Calculated properties

- a-Al2O3 with a surface OH coverage of 7.2 per nm², reaction O-H* + AlMe2(OiPr) → O-AlMe2* + iPrOH (AlMe2(OiPr) = isopropoxodimethylaluminium) at a full inhibitor layer of acetic acid (bound by AcOH + OH* → C2H3O2* + H2O; 5.4 per nm²), 1.11 nm² cell, gas at 10 Pa: transition-state theory on optB88-vdW//r2SCAN+rVV10 (remark: not checked against measurements; one patch of a glass that a learned potential made; the reference layer relaxed to a lower form; the slab has a lower form; with estimated vibrations) lg(r_net / s⁻¹) per site, competing pathways excluded, T = 150 °C -18.2, lg(r_net / s⁻¹) per site, competing pathways excluded, T = 250 °C -15.8, lg(r_net / s⁻¹) per site, competing pathways excluded, T = 350 °C -14.2
- Bi-doped Si3Ge (P-4m2, 6.25% of Ge sites substituted, 7.5×10²⁰ cm⁻³), ordered alloy, periodic array of neutral dopants, at the undoped r2SCAN lattice, no spin-orbit coupling: LAK on r2SCAN geometries (remark: the same calculation in HSE06 missed its lab check) c-axis optical effective mass of the undoped host at the same electron density in the rigid-band approximation 0.439 m₀, optical effective mass for E ⊥ c (pure host, rigid bands, equal electron count) 0.465 m₀
- reaction Ru(acac)2(CO)2(g) + 3 O2(g) → Ru(s) + 12 CO(g) + 7 H2(g), acac: acetylacetonate: rev-vdW-DF2 (remark: this method missed its lab check, putting depositions too far uphill) electronic reaction energy ΔEr 4.06 eV, free energy change of the reaction at 200 °C, 1 bar of each gas -8.33 eV, free energy change of the reaction at 300 °C, 1 bar of each gas -10.48 eV, free energy change of the reaction at 400 °C, 1 bar of each gas -12.63 eV
- Si(110), with one H on each top Si atom, etch step (*Si)(*SiH)2SiH + HBr(g) → (*Si)(*SiH)SiHBr + *SiH2 (HBr breaking the Si-Si chain bond), 1.25 nm² cell: transition-state theory on HSE06-D3(BJ)//r2SCAN+rVV10 with a CCSD(T) cluster correction (remark: r2SCAN+rVV10 missed its lab check on barriers) common logarithm of the rate in s⁻¹ per empty site for crossing the barrier from the gas at 1 Torr and 25 °C -26.0, common logarithm of the rate in s⁻¹ per empty site for crossing the barrier from the gas at 1 Torr and 250 °C -13.5, common logarithm of the rate in s⁻¹ per empty site for crossing the barrier from the gas at 1 Torr and 600 °C -6.7, log₁₀ of the surface reaction rate constant k (s⁻¹) from the adsorbed state at 25 °C -18.9
- reduced-density amorphous InGaZnO4 (ρ = 5.53 g cm⁻³), O atom (bonded to 1 Ga and 2 Zn; to 1 Ga and 3 Zn without the defect; 3.80 Å from the defect) at interstitial H (charge -1; as H on metal; nearest metals Zn at 1.8 Å, In at 1.9 Å, Zn at 2.5 Å, Ga at 2.8 Å and In at 3.1 Å): HSE06 on r2SCAN geometries (remark: such values missed their lab check; a learned potential made the glass; usually not the lowest form at this charge) ¹⁷O quadrupole coupling C_Q (eQV_zz/h) 4.82 MHz
- clean (110) facet of W, reaction SiH(NMe2)3 → Si(NMe2)3* + H* (SiH(NMe2)3 = tris(dimethylamino)silane) at a full inhibitor layer of (dimethylamino)trimethylsilane (bound by SiMe3(NMe2) → SiC5H14N* + ½ H2; 2.0 per nm²), 1.48 nm² cell: r2SCAN+rVV10 (remark: not checked against measurements; a product has no bond to the surface, and might desorb; other bonds change too) reaction energy from the separated reactants to the adsorbed products -2.25 eV
- hydrogenated amorphous silicon nitride (SiN:H) with 20% H (modelled as Si44N62H26), reaction Si-H + NH3 → Si-NH2 + H2 of one molecule with one Si-H bond, at one 1.48 Å bond picked as typical, with the attacked Si bonded to H at 1.48, N at 1.71, N at 1.75 and N at 1.75 Å, and the leaving H to 1 Si: rev-vdW-DF2 on r2SCAN+rVV10 geometries (remark: not checked against measurements; the glass is a bond-switching model) reactant complex energy with respect to the isolated molecule and the empty glass 0.00 eV
- substitutional C on the B site (C_B) in freestanding monolayer h-BN: r2SCAN+rVV10 charge state with the lowest formation energy at midgap EF 0.00 e